DFT results

the gas-phase conversion of MoO2Cl2 to MoO2(SiHCl2)Cl via silylation by SiH2Cl2 with release of HCl was studied in ωB97X-D3(BJ), where its R_Mo–Cl (reacting bond in reactant 1) equals 2.24 angstrom, its Mayer bond order of the reacting Mo-Cl bond in the first reactant equals 1.00, its first reactant's Hirshfeld charge on molybdenum equals 0.89 e, its H–Si bond length (reacting bond, second reactant) equals 1.47 angstrom and its Mayer bond order of the reacting H-Si bond in the second reactant equals 0.94.
Within PBEsol + transition-state theory with r2SCAN vibrations, a native silicon interstitial (Si_i) in HfSi2 (space group Cmcm) (remark: the same calculation in r2SCAN missed its lab check on diffusion in compounds) is found to have a log10(D_defect,a / cm² s⁻¹) at 300 °C of -9.1.
gaseous PbS (name: lead monosulfide) was studied in ωB97X-D3(BJ), where its ZPVE equals 0.030 eV and its harmonic vibrational wavenumber equals 487 1/cm.
The reaction MoO2Cl2 → MoO2Cl* + Cl* at a full inhibitor layer of 1-hexyne (bound by BuCCH → C6H9* + ½ H2; 5.9 per nm²) on bare Mo(110) (1.54 nm² cell) was studied in rev-vdW-DF2//r2SCAN+rVV10 (remark: not checked against measurements; the inhibitors move aside, over an unknown barrier; the top may be a constrained point on the way into the layer), where its apparent barrier (transition state vs. separated reactants) equals 2.03 eV.
Within ωB97M-V//ωB97X-D3(BJ), the gas-phase ion-pair formation e⁻ + AlMe2(CH2SiMe3) → AlMe2⁺ + CH2SiMe3⁻ + e⁻ (remark: not checked against measurements) is found to have a 0 K thermochemical limit for the reaction of 8.84 eV.
Within r2SCAN+rVV10//rev-vdW-DF2, Mo(CH3C(CH2)(CH3)N)((CH3)3CN)(N(CH3)2)2 adsorbed on Mo/N-terminated β-Mo2N(001) (remark: the same calculation in rev-vdW-DF2 missed its lab check) is found to have an E_form using solid Mo and CH4, NH3 and H2 gases as references of 6.08 eV.
Butanoic acid adsorbed on amorphous Si3N4 with surface densities of 4.3 NH2 and 4.3 NH per nm² (1.16 nm² supercell) was studied in transition-state theory on ωB97M-V//r2SCAN+rVV10 (remark: not checked against measurements; one patch of a glass that a learned potential made; the slab has a lower form), where its Arrhenius parameter E_a of molecular desorption at 250 °C equals 1.01 eV, its log10 of the rate coefficient for molecular desorption in s⁻¹ at 150 °C equals 6.1, its log10 of the rate coefficient for molecular desorption in s⁻¹ at 250 °C equals 8.5, its log10 of the rate coefficient for molecular desorption in s⁻¹ at 350 °C equals 10.0 and its log10 of the rate coefficient for molecular desorption in s⁻¹ at 450 °C equals 11.1.
Within PBE0-D3(BJ), the gas-phase reaction Ir(MeCp)(chd) + NH3 → Ir(NH2)(chd) + MeCpH (chd: 1,3-cyclohexadiene) (remark: not checked against measurements) is found to have a ΔH_298K for the reaction of 191.2 kJ/mol and a reaction entropy at a temperature of 298 K and a pressure of 1 bar of 45 J/(mol K).
Within r2SCAN+rVV10, La-doped wurtzite Al0.67Sc0.33N with La on 16.7% of cation sites ((0001) film, in-plane biaxial strain 0%, a single quasi-random Al24Sc16La8N48 configuration) (remark: this method missed its lab check) is found to have an electronic dielectric constant in the basal plane of 5.84 and an electronic contribution-only relative permittivity ε_∞,33, 3 ∥ c of 5.95.
The etch step Cl2(g) → Cl (held as an anion, near the surface but with no covalent bond to it) + Cl (on the site's own Ge and its neighbour Ge), with the surface's Ge-Ge parted (the first reaction of Cl2 near the Ge-Ge back bond of (*Ge)2(*GeCl)GeCl) on Ge(100)-(2×1), with one Cl on each dimer atom (1.28 nm² cell) was studied in HSE06-D3(BJ)//r2SCAN+rVV10 (remark: r2SCAN+rVV10 missed its lab check on barriers; another bond may react more easily; the saddle covers only part of the step), where its reaction barrier with respect to the adsorbed reactant equals 0.57 eV, its energy of the transition state relative to the isolated reactants equals 0.37 eV, its reverse barrier equals 0.29 eV and its overall activation energy, taken as the largest climb from any state to a later one equals 0.57 eV.
The copper interstitial (Cu_i) in α-quartz SiO2 (space group P3_221) (spin magnetic moments of 0 and 1 μB in charge states +1 and 0, respectively) was studied in HISS (remark: one charge is never the lowest (negative U); one vibration describes it poorly; such values missed their lab check), where its Huang–Rhys factor in charge state +1, starting from the geometry of charge state 0 equals 140, its effective phonon energy at charge +1, +1/0 configuration coordinate equals 20 meV, its effective phonon energy at charge 0, +1/0 configuration coordinate equals 18 meV and its emission bandwidth at 0 K for hole capture by a center of charge 0 equals 0.65 eV.
the aqueous oxidation of the Si-H bond of SiH(SiH3)2-H (a cluster model of silicon) by H2O2 with F⁻ (+3 explicit H2O, [preassociated etchant] = 1 M, stepwise oxidation) was studied in ωB97M-V/SMD//B3LYP-D4 (remark: this method missed its lab check), where its E_elec(RC) rel. to isolated reactants equals -19.3 kJ/mol, its electronic energy of TS1 (Si–F bond formation) relative to the isolated reactants equals 16.4 kJ/mol, its electronic energy ΔE of the addition intermediate referenced to the free reactants equals 6.1 kJ/mol, its electronic energy of the second transition state relative to the separated reactants (H-O forms, Si-H breaks, O-O breaks and H transfer) equals 87.9 kJ/mol and its electronic energy ΔE of the product complex referenced to the free reactants equals -442.9 kJ/mol.